First-principles data

| Formula | Space group | Theory | Result |
|---|---|---|---|
| PdPt2Zn3Zr3 | P-62m, #189 | DFT (PBEsol) | lowest Γ-point phonon frequency excluding acoustic modes (imaginary reported as negative) 97.44 cm⁻¹ |
| Pt3Cu4 | C2/m | PET-OMAD-S (machine-learned potential) | lowest Γ-point phonon frequency excluding acoustic modes (imaginary reported as negative) 74.66 cm⁻¹ |
| AgAl5 | P-3m1, #164 | PET-OMAD-S (machine-learned potential) | lowest Γ-point phonon frequency excluding acoustic modes (imaginary reported as negative) 63.91 cm⁻¹ |
| Pd2Se2Y7 | Imm2, #44 | MACE-MPA-0 (machine-learned potential) | lowest Γ-point phonon frequency excluding acoustic modes (imaginary reported as negative) 59.39 cm⁻¹ |
| S5Sc5Si | C2/m, #12 | MACE-MPA-0 (machine-learned potential) | lowest Γ-point phonon frequency excluding acoustic modes (imaginary reported as negative) 115.3 cm⁻¹ |
| Co2MgZr | Fm-3m, #225 | EAM (force field) | lowest Γ-point phonon frequency excluding acoustic modes (imaginary reported as negative) 170.2 cm⁻¹ |
| BrI2La | P21/m, #11 | DFT (PBEsol) | lowest Γ-point phonon frequency excluding acoustic modes (imaginary reported as negative) 58.49 cm⁻¹ |
| AlCuNiTi | F-43m, #216 | EAM (force field) | lowest Γ-point phonon frequency excluding acoustic modes (imaginary reported as negative) 161.7 cm⁻¹ |
| Ti2PtAgAl2 | P-6m2 | DFT (PBEsol) | lowest Γ-point phonon frequency excluding acoustic modes (imaginary reported as negative) 79.33 cm⁻¹ |
| AuLaYZn | P4mm, #99 | DFT (PBEsol) | lowest Γ-point phonon frequency excluding acoustic modes (imaginary reported as negative) 66.63 cm⁻¹ |
| CHf2Zn | R-3m, #166 | PET-MAD-S 1.6 (machine-learned potential) | lowest Γ-point phonon frequency excluding acoustic modes (imaginary reported as negative) 103.2 cm⁻¹ |
| CaO8V3 | C2/m, #12 | DFT (PBEsol) | lowest Γ-point phonon frequency excluding acoustic modes (imaginary reported as negative) 92.81 cm⁻¹ |
| CPSc3 | Cmcm, #63 | PET-OMAD-S (machine-learned potential) | lowest Γ-point phonon frequency excluding acoustic modes (imaginary reported as negative) 153.0 cm⁻¹ |
| AgAuCu2 | Pmmm, #47 | DFT (PBEsol) | lowest Γ-point phonon frequency excluding acoustic modes (imaginary reported as negative) 77.06 cm⁻¹ |
| As2OS2 | P1 | rVV10 | lowest Γ-point phonon frequency excluding acoustic modes (imaginary reported as negative) 49.33 cm⁻¹ |
| Br4HK5 | I4/mmm, #139 | DFT (PBEsol) | lowest Γ-point phonon frequency excluding acoustic modes (imaginary reported as negative) -48.54 cm⁻¹; ⟨ε∞⟩ 2.652; direction-averaged n(0) 1.629; signed birefringence (nε − nω) -0.005 |
| V5MoMn4 | P4/mmm | PET-OMat-S (machine-learned potential) | lowest Γ-point phonon frequency excluding acoustic modes (imaginary reported as negative) 71.36 cm⁻¹ |
| GaInS2Se | Cm, #8 | DFT (PBEsol) | lowest Γ-point phonon frequency excluding acoustic modes (imaginary reported as negative) 29.02 cm⁻¹ |
| O6Os2Sr | P-31m, #162 | SevenNet-l3i5 (machine-learned potential) | lowest Γ-point phonon frequency excluding acoustic modes (imaginary reported as negative) 98.97 cm⁻¹ |
| CoPtNi3 | I4mm | DFT (PBEsol) | lowest Γ-point phonon frequency excluding acoustic modes (imaginary reported as negative) 100.0 cm⁻¹ |
| NbNi2Rh | Pmmn, #59 | SevenNet-l3i5 (machine-learned potential) | lowest Γ-point phonon frequency excluding acoustic modes (imaginary reported as negative) 101.0 cm⁻¹ |
| PdTe2Zr6 | P-62m, #189 | PET-MAD-S 1.6 (machine-learned potential) | lowest Γ-point phonon frequency excluding acoustic modes (imaginary reported as negative) 91.73 cm⁻¹ |
| S4Se2Sn2Zr | C2/m, #12 | rVV10 | lowest Γ-point phonon frequency excluding acoustic modes (imaginary reported as negative) 37.35 cm⁻¹ |
| CaGa2Ru | Pnma, #62 | DFT (PBEsol) | lowest Γ-point phonon frequency excluding acoustic modes (imaginary reported as negative) 79.58 cm⁻¹ |